C36 Mg₂Th was studied in r²SCAN, where its width of the hyperbolic region equals 0.00 eV and its interband ε_2 averaged over 800–2500 nm equals 66.

Y₅GeSe₅ (C2/m) was studied in r2SCAN+rVV10, where its width of the hyperbolic region equals 0.00 eV and its interband ε_2 averaged over 800–2500 nm equals 2.0.

Within r²SCAN, PtBiSrO₆ (P312) is found to have a width of the hyperbolic region of 0.17 eV and an interband ε_2 averaged over 800–2500 nm of 1.9.

Within r²SCAN, Pd₄Ca₃Si₄ (Immm) is found to have a width of the hyperbolic region of 0.00 eV and an interband ε_2 averaged over 800–2500 nm of 36.

Within r²SCAN, YSc2Mg5 (I4/mmm) is found to have a width of the hyperbolic region of 0.00 eV and an interband ε_2 averaged over 800–2500 nm of 36.

Within r²SCAN, Al₂Ag₂MgSr (P3̄m1) is found to have a width of the hyperbolic region of 1.01 eV and an interband ε_2 averaged over 800–2500 nm of 20.

Within r²SCAN, AuCu₄Y₅ (P4/mmm) is found to have a width of the hyperbolic region of 0.00 eV and an interband ε_2 averaged over 800–2500 nm of 30.

Within r²SCAN, Au₂Y₂GeSi (P3m1) is found to have a width of the hyperbolic region of 0.00 eV and an interband ε_2 averaged over 800–2500 nm of 18.

Within r²SCAN, Ni₃Ge₂ (R3̄m) is found to have a width of the hyperbolic region of 0.00 eV and an interband ε_2 averaged over 800–2500 nm of 48.

Within r²SCAN, CaPd5In2 (I4/mmm) is found to have a width of the hyperbolic region of 0.00 eV and an interband ε_2 averaged over 800–2500 nm of 30.

GaCuLa (Pnma) was studied in r²SCAN, where its width of the hyperbolic region equals 0.00 eV and its interband ε_2 averaged over 800–2500 nm equals 33.

Within r²SCAN, GaZn₂Pd₄Ca (R3̄m) is found to have a width of the hyperbolic region of 0.00 eV and an interband ε_2 averaged over 800–2500 nm of 26.

AlZn₇La₂ (P4̄m2) was studied in r²SCAN, where its width of the hyperbolic region equals 0.00 eV and its interband ε_2 averaged over 800–2500 nm equals 33.

ZnRh₄ZrSc₂ (R3̄m) was studied in r²SCAN, where its width of the hyperbolic region equals 0.00 eV and its interband ε_2 averaged over 800–2500 nm equals 43.

Sn₄AuRh₃Sr₂ (P4̄m2) was studied in r²SCAN, where its width of the hyperbolic region equals 0.00 eV and its interband ε_2 averaged over 800–2500 nm equals 36.

Ag₂Ba₃ (I4/mmm) was studied in r2SCAN+rVV10, where its width of the hyperbolic region equals 0.00 eV and its interband ε_2 averaged over 800–2500 nm equals 21.